Calculated properties

| crystal | symmetry | functional | remark | largest atomic magnetic moment [μB] | magnetization [T] | unsigned degree of spin polarisation at EF [%] | lowest energy among non-FM spin configurations, referenced to FM [meV per magnetic atom] |
|---|---|---|---|---|---|---|---|
| KNi4O8 (potassium nickel oxide) | R-3m | r2SCAN | the magnetic order is undecided | 0.89 | 0.07 | 89 | 0.0 |